{"compound": "wurtzite GaN", "space_group": "P63mc", "system": "vacancy of Ga, charge -1, spin 1, about Cs symmetry, nucleus: Ga with 4 N at 1.92 to 1.95 Å, 1.92 Å from the atom with the most spin, mean of 4 alike", "method": "PBEsol on HSE06 geometries", "remark": "the isotropic part lacks core polarization", "isotropic hyperfine parameter a(⁶⁹Ga) [MHz]": -40.5, "dipolar hyperfine coupling T(⁶⁹Ga) (A∥ = A_iso + 2T) [MHz]": 0.41}